Calculated properties

1. HfTaW4 [Cmmm]: PET-OMAD-S (machine-learned potential) energy of formation 0.0 eV/atom
2. cubic ScPtAs [F-43m, No. 216]: PBEsol energy of formation -1.1 eV/atom